{"compound": "HfN(100) surface carrying 4.9 adsorbed fluorine atoms per nm², with no adsorbates beforehand", "system": "reaction F(g) → F(surface), A = 0.81 nm² per surface cell", "method": "rev-vdW-DF2//r²SCAN+rVV10", "remark": "not checked against measurements; r2SCAN+rVV10's magnetism here may be an artefact", "mean ΔE_rxn from zero up to this coverage [eV]": -6.28}
{"compound": "wurtzite-phase Al0.67Sc0.33N(0001) layer between two molybdenum (110) contacts held at the same potential", "system": "8 cation planes thick, ordered alloy with zigzag chains of the rarer cation, bcc Mo strained to fit the film, abrupt single-domain model, with 1/3 N added for each outermost cation at its top interface, polarized away from the top interface", "method": "PBEsol on r²SCAN+rVV10 geometries", "remark": "not checked against measurements; an electrode reconstructed; includes any change in the interface's reconstruction", "uncorrected E_form relative to the stoichiometric interface, with the nitrogen chemical potential set by N2 at 0 K [eV per N added]": -1.12}
{"compound": "WSi2", "space_group": "I4/mmm", "system": "Bi migration by the vacancy mechanism, on Si's site, paired with a vacancy of Si", "method": "RPBE on r²SCAN geometries", "remark": "the same calculation in r2SCAN missed its lab check; may not be converged with the cell's size", "Q at fixed vacancy concentration [eV]": -0.14}
{"compound": "amorphous phase of GeSe", "system": "reaction Ge-Se + H2 → Ge-H + H-Se of one molecule with one Ge-Se bond, one Ge–Se–Ge linkage of 86° picked for low TS energy, reacting bond 2.48 Å, with 2 Se and 2 Ge on the attacked Ge and 2 Ge on the leaving Se", "method": "r²SCAN on r²SCAN+rVV10 geometries", "remark": "barely checked against measurements; a learned potential made the glass; probably about 0.2 eV too low, to judge by coupled cluster on molecules", "energy of the transition state with respect to the separated reactants (free molecule and glass) [eV]": 1.02, "E_TS − E(lowest state of the molecule beside the bond) [eV]": 0.90}
{"compound": "amorphous In-Zn-O with In:Zn = 1:5", "system": "O atom (bonded to 4 Zn; 3.36 Å from the defect) at interstitial H (charge +1; as a hydroxyl; nearest metals Zn at 2.3 Å, Zn at 2.4 Å, Zn at 2.5 Å, Zn at 2.6 Å and Zn at 3.1 Å)", "method": "r2SCAN", "remark": "not checked against measurements; a learned potential made the glass; without the cell's charged background, about 0.2 eV higher per unit of positive charge; with the core hole its sign may differ", "ΔE_B(O 1s, initial state) with respect to the pristine-film O average [eV]": 0.26, "initial-state contribution to the O 1s binding energy shift, referenced to the same atom with no defect present [eV]": -0.05}
{"compound": "h-BN", "system": "Al incorporated on the B sublattice next to a vacant N site, at the measured lattice, charge 0, spin 1/2, about C2 symmetry, nucleus: N with 3 B at 1.44 to 1.45 Å, 3.78 Å from the atom with the most spin, mean of 2 alike", "method": "PBEsol on HSE06 geometries", "a_iso(¹⁴N) [MHz]": 0.91, "¹⁴N anisotropic hyperfine constant b (A∥ = a + 2b) [MHz]": 0.18, "e²Qq/h (¹⁴N) [MHz]": 0.02, "atomic spin population (Voronoi partitioning) [electrons]": 0.002}
{"compound": "amorphous oxide with a metal composition of In:Ga:Zn = 10:1:1", "system": "O atom (neighbours In at 2.06 Å (which has 5 O), In at 2.09 Å (6 O), In at 2.09 Å (6 O); 2.95 Å from the defect) at an O vacancy (charge 0; the missing O was bonded to 4 In; nearest metals In at 1.7 Å, In at 2.0 Å, In at 2.5 Å, In at 2.9 Å and Zn at 3.7 Å), 1 eV line broadening, absolute energy scale set by the measured peak of ZnO", "method": "r²SCAN with a full core hole", "remark": "not checked against measurements; a learned potential made the glass", "σ_peak (O K-edge absorption, 1st of 3 peaks) [Mb]": 0.88, "X-ray absorption cross-section σ at the 2nd of 3 O K-edge peaks [Mb]": 0.84, "maximum cross-section of the 3rd of 3 peaks in the O K-edge absorption spectrum [Mb]": 0.46}
{"compound": "quartz (SiO2)", "space_group": "P3221", "system": "C incorporated on the Si sublattice next to the Na interstitial, ground-state structure at each charge state q", "method": "r2SCAN", "remark": "the pair may not be bound; the supercell may bias an open shell's anisotropy; not checked against measurements", "minimum principal component of the elastic dipole tensor, charge state +2, Fermi level at the valence band maximum (positive for expansion) [eV]": -6.2, "median eigenvalue of P_ij for q = +2 and E_F = E_v (positive = lattice expansion) [eV]": -2.4, "largest principal value of the elastic dipole tensor in charge state +2 with the Fermi level at the VBM (positive for lattice expansion) [eV]": 8.3}